La-doped wurtzite Al₀.₆₇Sc₀.₃₃N with La on 4.17% of cation sites, stress-free, one quasi-random Al30Sc16La2N48 cell by r2SCAN+rVV10 (remark: this method missed its lab check) → electromechanical coupling kt² 18.9 %
wurtzite AlN co-doped with Zn (8.33% of cation sites) and Zr (8.33% of cation sites), (0001) film at 0% biaxial strain, one quasi-random Al40Zn4Zr4N48 cell by DFT-LDA (remark: the same calculation in r2SCAN+rVV10 missed its lab check) → electromechanical coupling kt² 10.1 %
In-substituted wurtzite ZnO (cation-site fraction 4.17%) with compensating cation vacancies (cation-site fraction 2.08%), stress-free, one quasi-random Zn45In2O48 cell by GGA-PBEsol (remark: not checked against measurements; the gap is narrow, which makes responses unsure) → electromechanical coupling kt² 15.3 %
wurtzite AlN with Be on 16.7% of the cation sites and Sn on 16.7% of the cation sites, stress-free, one quasi-random Al32Be8Sn8N48 cell by HSE06 hybrid DFT (remark: the same calculation in r2SCAN+rVV10 missed its lab check) → electromechanical coupling kt² 5.7 %
wurtzite AlN with Mg on 16.7% of the cation sites and Zr on 16.7% of the cation sites, (0001) film at -2% biaxial strain, one quasi-random Al32Mg8Zr8N48 cell by r2SCAN meta-GGA (remark: the same calculation in r2SCAN+rVV10 missed its lab check) → electromechanical coupling kt² 9.2 %
wurtzite Al₀.₆₇Sc₀.₃₃N alloyed with Si at 4.17% of the metal sites and C at 4.17% of the non-metal sites, stress-free, one quasi-random Al30Sc16Si2C2N46 cell by r2SCAN meta-GGA (remark: the same calculation in r2SCAN+rVV10 missed its lab check) → electromechanical coupling kt² 17.6 %
wurtzite GaN with B on 6.25% of the cation sites, stress-free, one quasi-random Ga45B3N48 cell by GGA-PBEsol (remark: not checked against measurements) → electromechanical coupling kt² 1.1 %
Er-doped wurtzite GaN with Er on 16.7% of cation sites, stress-free, one quasi-random Ga40Er8N48 cell by GGA-PBEsol (remark: not checked against measurements) → electromechanical coupling kt² 5.0 %
wurtzite AlN with Mg on 16.7% of the cation sites and Ti on 16.7% of the cation sites, (0001) film at +1% biaxial strain, one quasi-random Al32Mg8Ti8N48 cell by GGA-PBEsol (remark: the same calculation in r2SCAN+rVV10 missed its lab check) → electromechanical coupling kt² 18.8 %
Lu-doped wurtzite GaN with Lu on 16.7% of cation sites, (0001) film at -3% biaxial strain, one quasi-random Ga40Lu8N48 cell by GGA-PBEsol (remark: not checked against measurements) → electromechanical coupling kt² 0.8 %
wurtzite AlN with Mg on 8.33% of the cation sites and Zr on 8.33% of the cation sites, (0001) film at -3% biaxial strain, one quasi-random Al40Mg4Zr4N48 cell by r2SCAN+rVV10 (remark: this method missed its lab check) → electromechanical coupling kt² 4.6 %
Gd-doped wurtzite Ga₀.₇₅Sc₀.₂₅N with Gd on 4.17% of cation sites, stress-free, one quasi-random Ga34Sc12Gd2N48 cell by HSE06 hybrid DFT (remark: not checked against measurements) → electromechanical coupling kt² 8.3 %
wurtzite GaN co-doped with Zn (8.33% of cation sites) and Si (8.33% of cation sites), (0001) film at -2% biaxial strain, one quasi-random Ga40Zn4Si4N48 cell by r2SCAN meta-GGA (remark: not checked against measurements) → electromechanical coupling kt² 0.5 %
wurtzite Al₀.₇₅Sc₀.₂₅N with Be on 6.25% of the cation sites and compensating vacancies on 2.08% of the N sites, stress-free, one quasi-random Al33Sc12Be3N47 cell by HSE06 hybrid DFT (remark: the same calculation in r2SCAN+rVV10 missed its lab check) → electromechanical coupling kt² 15.2 %
wurtzite GaN with Sc on 50% of the cation sites, with the dopants confined to every second basal plane, stress-free, Ga24Sc24N48 cell by r2SCAN+rVV10 (remark: not checked against measurements) → electromechanical coupling kt² 10.0 %
wurtzite AlN co-doped with Ca (25% of cation sites) and Zr (25% of cation sites), stress-free, one quasi-random Al24Ca12Zr12N48 cell by HSE06 hybrid DFT (remark: the same calculation in r2SCAN+rVV10 missed its lab check) → electromechanical coupling kt² 28.2 %
Y-doped wurtzite Al₀.₇₅Sc₀.₂₅N with Y on 16.7% of cation sites, (0001) film at -2% biaxial strain, one quasi-random Al28Sc12Y8N48 cell by DFT-LDA (remark: the same calculation in r2SCAN+rVV10 missed its lab check) → electromechanical coupling kt² 16.4 %
Mg-doped wurtzite ZnO with Mg on 66.7% of cation sites, (0001) film at -1% biaxial strain, one quasi-random Mg32Zn16O48 cell by GGA-PBEsol (remark: not checked against measurements) → electromechanical coupling kt² 14.0 %
wurtzite GaN co-doped with Mg (4.17% of cation sites) and Ge (4.17% of cation sites), stress-free, one quasi-random Ga44Mg2Ge2N48 cell by GGA-PBEsol (remark: not checked against measurements) → electromechanical coupling kt² 1.6 %
Lu-doped wurtzite AlN with Lu on 8.33% of cation sites, (0001) film at +3% biaxial strain, one quasi-random Al44Lu4N48 cell by r2SCAN+rVV10 (remark: this method missed its lab check) → electromechanical coupling kt² 19.0 %
wurtzite AlN co-doped with Ca (8.33% of cation sites) and Hf (8.33% of cation sites), (0001) film at +2% biaxial strain, one quasi-random Al40Ca4Hf4N48 cell by DFT-LDA (remark: the same calculation in r2SCAN+rVV10 missed its lab check) → electromechanical coupling kt² 20.2 %
wurtzite AlN co-doped with Li (8.33% of cation sites) and P (8.33% of cation sites), stress-free, one quasi-random Al40Li4P4N48 cell by DFT-LDA (remark: the same calculation in r2SCAN+rVV10 missed its lab check) → electromechanical coupling kt² 7.0 %
wurtzite AlN co-doped with Sr (8.33% of cation sites) and Ge (8.33% of cation sites), stress-free, one quasi-random Al40Sr4Ge4N48 cell by r2SCAN+rVV10 (remark: this method missed its lab check) → electromechanical coupling kt² 5.1 %
Y-doped wurtzite Al₀.₆₇Sc₀.₃₃N with Y on 12.5% of cation sites, stress-free, one quasi-random Al26Sc16Y6N48 cell by r2SCAN+rVV10 (remark: this method missed its lab check) → electromechanical coupling kt² 24.6 %